Simulation summary

With DFT (PBE), we obtain for δ-TiH2 (110) (No. 225) (7.8 Å film) a work function of 3.17 eV.

With DFT-LDA, we obtain for a neutral germanium antisite on the selenium site in a sheet of GeSb2SeTe3 (28-atom cell) (remark: doubtful) a work function of 5.32 eV.